First-principles data

## Ru63Cu (Fmm2)
DFT-r2SCAN results
formation energy per atom: 0.02 eV atom⁻¹

## YCoSn (Pnma), (101) surface
DFT-r2SCAN results
remark: on (101), N next to Co and Y, H to Co
dissociation barrier of adsorbed NH3 (r2SCAN): 0.89 eV
r2SCAN transition-state energy for NH3 dissociation: -0.186 eV

## PtCd24Hg7Te32 (P-42m, #111), nonmagnetic calculation
r²SCAN+rVV10 results
crystal density: 6.34 g/cm^3
cohesive energy: 2.33 eV atom⁻¹

## Sc2SCl2 (R-3m)
DFT-r2SCAN results
crystal density: 2.99 g/cm^3
ΔE vs. competing phases: -14 meV atom⁻¹
cohesive energy: 4.94 eV atom⁻¹
N(E_F): 0.42 per eV per atom

## Sn3Ca7O2 (Cmmm, #65), (010) surface
DFT-r2SCAN results
remark: on (010), N next to Ca, H to Ca and Sn
dissociation barrier of adsorbed NH3 (r2SCAN): 1.38 eV
dissociative adsorption barrier of gas-phase NH3 (r2SCAN): 0.56 eV
r2SCAN transition-state energy for NH3 dissociation: 0.564 eV

## LaTlTe4 (P4/nbm, #125)
DFT-r2SCAN results
formation energy per atom: -0.92 eV atom⁻¹

## Ti3Sc4O12 (R-3, #148)
DFT-HSE06 results
calculated smallest direct gap: 4.27 eV

## AlSiTe (R-3m, #166)
DFT-r2SCAN results
formation energy per atom: -0.31 eV atom⁻¹

## Cu8Ni (P-3m1, #164), (01-12) surface
DFT-r2SCAN results
WF: 4.77 eV

## HgMg2Se3 (Cc, #9)
the study of doping limits (r²SCAN+rVV10, against HSE06's band edges) results
n-type Fermi-level pinning position below the conduction band edge: -0.06 eV
p-type doping limit above the VBM: 0.32 eV

## Th3Pd2Ge4 (C2/m)
DFT-r2SCAN results
formation energy per atom: -0.92 eV atom⁻¹

## ZnPt2Nb (I4/mmm, #139)
DFT-r2SCAN results
formation energy per atom: -0.59 eV atom⁻¹

## NdKTe4 (P4/nbm, #125)
r²SCAN+rVV10 results
remark: with most of the surface rearranged
Wulff shape elongation: 1
equilibrium crystal shape (ECS) flatness: 1.263
surface area fraction of the dominant form on the equilibrium crystal shape: 27 %
Wulff-averaged surface energy: 0.46 J m-2
formation energy of a 5 nm nanoparticle: -1.011 eV atom⁻¹
Wulff shape sphericity Ψ: 0.94

## GaLaCa (P63/mmc, #194)
DFT-r2SCAN results
magnetic moment per atom: 0.00 μB per atom

## Sr2Zn2As3 (C2/m)
G0W0 with spin-orbit coupling results
calculated electronic band gap: 0.80 eV

## Au2SrO4 (I41/a, #88)
the RPA on the rivals' mixture (on r²SCAN's orbitals) results
energy above the mixture of competing phases (RPA): -222 meV atom⁻¹